We ran AM05 on a (110)-oriented surface of intermetallic LaZrPd2 (No. 123) (4.7 Å film) and found that its WF is 2.24 eV.
We ran DFT (LDA) on a (110)-oriented surface of intermetallic IrIn2 (No. 225) (11.2 Å film) and found that its WF is 4.65 eV.
We ran DFT-PBEsol on a (11-20)-oriented surface of intermetallic CoCu3In6 (No. 156) (8.9 Å film) and found that its WF is 4.35 eV.
We ran HSE12s on the (11-20) surface of SrCaAu2Sn2 (P-3m1) (4.8 Å film) and found that its WF is 3.43 eV.
We ran hybrid DFT (HSE06) on a (001)-oriented surface of Se1 Te2 Y3 (No. 139) (9.1 Å film) (remark: doubtful) and found that its WF is 2.96 eV.
We ran DFT (r2SCAN) on a (101)-oriented surface of I1 S4 Ti2 Y1 (No. 123) (8.3 Å film) (remark: doubtful: the cells may differ in a second way, such as a distortion that only some of them made, so their differences needn't come from the stated change) and found that its WF is 4.78 eV.
We ran DFT-PBEsol on a (100) film of SrAu4ZnIn (about 7 Å thick, with Cu for the outermost Au) and found that its WF is 4.03 eV.
When a (11-20)-oriented surface of zirconium niobium nitride Zr3NbN4 (No. 166) (6.4 Å film) is calculated with DFT-PBEsol, the WF is 3.02 eV.
We ran DFT-PBEsol on a film, in (100) orientation, of magnesium lanthanum tin germanide Mg2LaSnGe (about 9 Å thick) and found that its WF is 3.68 eV.
We ran hybrid DFT (HSE06) on the (10-11) surface of Ba2N (R-3m) (6.7 Å film) and found that its WF is 2.16 eV.
When a (110)-oriented surface of intermetallic CaMgLa2 (No. 99) (7.8 Å film) is calculated with DFT (r2SCAN), the WF is 2.84 eV.
When the (10-10) surface of Mg2Ga (P-62m) (9.4 Å film) is calculated with DFT-PBEsol, the WF is 3.40 eV.